Computed values

1. near-interface Si-O bond in monoclinic HfO2(001) on a-SiO2, 0.6 Å into the amorphous SiO2 from interface 2, total charge 0, reaction: Si-O + H2 → Si-H + H-O: r2SCAN + transition-state theory with a kT/h prefactor (remark: one path at one site in one model; the bonds that change differ from those named; not checked against measurements) log10 of the zero-point-energy-corrected forward reaction frequency in Hz (s⁻¹) at 125 °C -27.1, log10 of the zero-point-energy-corrected forward reaction frequency in Hz (s⁻¹) at 400 °C -10.5, log10 of the reverse-reaction rate per second with zero-point vibrational energy correction, 125 °C 3.2, log10 of the reverse-reaction rate per second with zero-point vibrational energy correction, 400 °C 7.4
2. N vacancy in the near-interface region of Si3N4 on polar-face Al0.25Ga0.75N, 1.8 Å into the amorphous Si3N4 from interface 2, the N face, (000-1), of Al0.25Ga0.75N against Si3N4, total charge +2, reaction: H in the N vacancy → the vacancy + H on a nearby anion: HSE06 + transition-state theory with a kT/h prefactor (remark: one path at one site in one model; not checked against measurements) log10 of the zero-point-energy-corrected forward reaction frequency in Hz (s⁻¹) at 125 °C -25.8, log10 of the zero-point-energy-corrected forward reaction frequency in Hz (s⁻¹) at 400 °C -9.7, log10 of the reverse-reaction rate per second with zero-point vibrational energy correction, 125 °C -2.2, log10 of the reverse-reaction rate per second with zero-point vibrational energy correction, 400 °C 4.2
3. O vacancy near the HfO2/SiO2/Si0.75Ge0.25(001) interface (Si0.75Ge0.25 strained to Si), 0.3 Å into the Si0.75Ge0.25 from interface 1, the upper (001) face of Si0.75Ge0.25 against SiO2, total charge 0, reaction: Si-Si + H2 → Si-H + H-Si: RPBE + transition-state theory with a kT/h prefactor (remark: one path at one site in one model; not checked against measurements) log10 of the zero-point-energy-corrected forward reaction frequency in Hz (s⁻¹) at 125 °C -17.3, log10 of the zero-point-energy-corrected forward reaction frequency in Hz (s⁻¹) at 400 °C -4.7, log10 of the reverse-reaction rate per second with zero-point vibrational energy correction, 125 °C -4.5, log10 of the reverse-reaction rate per second with zero-point vibrational energy correction, 400 °C 2.9
4. a C dangling bond (backed by three Si) near the interface of SiO2 on the polar faces of 4H-SiC, 0.8 Å into the 4H-SiC from interface 2, the C face, (000-1), of 4H-SiC against SiO2, total charge 0, reaction: C-H → bare C + H on a nearby anion: HSE06 + transition-state theory with a kT/h prefactor (remark: one path at one site in one model; this method missed its lab check) log10 of the zero-point-energy-corrected forward reaction frequency in Hz (s⁻¹) at 125 °C -19.9, log10 of the zero-point-energy-corrected forward reaction frequency in Hz (s⁻¹) at 400 °C -6.3
5. germanium dangling bond with two Ge neighbors and one O neighbor, near the interface between Ge(001) and GeO2, 0.9 Å into the Ge from interface 1, total charge 0, reaction: among the atoms of Ge-Cl + H2O, a step that breaks Ge-Cl and O-H and forms Ge-O, Ge-Cl, Ge-O and O-H: r2SCAN + transition-state theory with a kT/h prefactor (remark: one path at one site in one model; a more direct path may be much lower; may include a change elsewhere in the stack; more than one step, with one saddle converged; not checked against measurements) log10 of the zero-point-energy-corrected forward reaction frequency in Hz (s⁻¹) at 125 °C 5.7, log10 of the zero-point-energy-corrected forward reaction frequency in Hz (s⁻¹) at 400 °C 8.9, log10 of the reverse-reaction rate per second with zero-point vibrational energy correction, 125 °C 2.8, log10 of the reverse-reaction rate per second with zero-point vibrational energy correction, 400 °C 7.1
6. a Si dangling bond (backed by two Si and one O) near the interface of HfO2 on Si(001), 0.4 Å into the Si from interface 1, the upper (001) face of Si against HfO2, total charge -1, reaction: Si-H + H in a bond of the channel → bare Si + H2: HSE06 + transition-state theory with a kT/h prefactor (remark: one path at one site in one model; the bonds that change differ from those named; this method missed its lab check) log10 of the zero-point-energy-corrected forward reaction frequency in Hz (s⁻¹) at 125 °C 0.6, log10 of the zero-point-energy-corrected forward reaction frequency in Hz (s⁻¹) at 400 °C 5.8, log10 of the reverse-reaction rate per second with zero-point vibrational energy correction, 125 °C 7.0, log10 of the reverse-reaction rate per second with zero-point vibrational energy correction, 400 °C 9.7
7. a Si dangling bond (backed by three O) near the interface of SiO2 on Si0.5Ge0.5(001) strained to Si, 3.6 Å into the amorphous SiO2 from interface 2, total charge 0, reaction: Si-H + NH3 → Si-NH2 + H2: RPBE + transition-state theory with a kT/h prefactor (remark: one path at one site in one model; the reactants have a lower arrangement; not checked against measurements) log10 of the zero-point-energy-corrected forward reaction frequency in Hz (s⁻¹) at 125 °C 0.2, log10 of the zero-point-energy-corrected forward reaction frequency in Hz (s⁻¹) at 400 °C 5.6
8. near-interface Ge dangling bond with three Ge back-bonds at Al2O3/Ge(001), 0.6 Å into the Ge from interface 2, the lower (001) face of Ge against Al2O3, total charge 0, reaction: among the atoms of Ge• + HCl, a step that breaks O-Al, Al-Cl, O-H and Al-Cl and forms Ge-Cl, Ge-H and Al-O: RPBE + transition-state theory with a kT/h prefactor (remark: one path at one site in one model; a more direct path may be much lower; more than one step, with one saddle converged; not checked against measurements) log10 of the zero-point-energy-corrected forward reaction frequency in Hz (s⁻¹) at 125 °C -19.3, log10 of the zero-point-energy-corrected forward reaction frequency in Hz (s⁻¹) at 400 °C -5.9, log10 of the reverse-reaction rate per second with zero-point vibrational energy correction, 125 °C 4.3, log10 of the reverse-reaction rate per second with zero-point vibrational energy correction, 400 °C 8.0